Simulation summary

Al(CH3)2 adsorbed on (110)-oriented, Al/Ni-terminated NiAl after prior adsorption of 7.5 Cl atoms per nm², 0.94 nm² cell; RPBE//rev-vdW-DF2 (remark: the same calculation in rev-vdW-DF2 missed its lab check on clean surfaces; the layer rearranges into a higher form than its reference, and a lower one may exist); formation energy (against Al(s), CH4(g) and H2(g)): 1.37 eV; change in adsorption energy from the clean surface (positive if weaker): 0.55 eV
CH2C(C)O adsorbed on Mo(110); r2SCAN+rVV10//rev-vdW-DF2 (remark: the same calculation in rev-vdW-DF2 missed its lab check); formation energy (against CH4(g), H2O(g) and H2(g)): 2.40 eV